{"compound": "Al2Ga4Sb5As", "space_group": "C222", "method": "PET-MAD-S 1.6 (machine-learned potential)", "remark": "doubtful: the cell and its end members may not have kept one structure", "energy relative to the composition-weighted average of Ga2AlSb3 and Ga2AlAs3 in their F222 forms [meV atom⁻¹]": 16.37}